First-principles data

[PBEsol] Zn3Se2Te in P6_3mc, No. 186: directionally averaged hole effective mass (harmonic mean) = 0.228 mₑ
[r2SCAN+D3(BJ)] InGa3Se4 in Cm, No. 8: directionally averaged hole effective mass (harmonic mean) = 0.283 mₑ
[PBE] Sc4InN5 in C2/m, No. 12: directionally averaged hole effective mass (harmonic mean) = 0.507 mₑ
[PBE] magnesium telluride in P6_3mc, No. 186: directionally averaged hole effective mass (harmonic mean) = 0.456 mₑ
[optB88-vdW] Mg2ZnO3 in I4/mmm, -1.6% biaxial strain in the (001) plane: directionally averaged hole effective mass (harmonic mean) = 0.854 mₑ, E_strained − E_unstrained = 5.253 meV atom⁻¹, average of the two in-plane principal stresses (tension taken as positive) = -5.638 GPa
[r2SCAN+D3(BJ)] InGa7Se7S in P3m1, No. 156, +2.25% shear strain between [1-100] and [0001]: directionally averaged hole effective mass (harmonic mean) = 0.352 mₑ, E_strained − E_unstrained = 0.353 meV atom⁻¹, τ_shear = 0.215 GPa
[LDA] Hf2SnGeO8 in Cmmm, No. 65: directionally averaged hole effective mass (harmonic mean) = 1.724 mₑ
[PBE] Al5InGa2Sb2As6 in Pm: directionally averaged hole effective mass (harmonic mean) = 0.292 mₑ